| Crystal | Space group | Functional | Calculated minimum direct band gap [eV] |
|---|---|---|---|
| C10H12Cl2CuO6 | C2/c, monoclinic | HSE06 | 2.08 |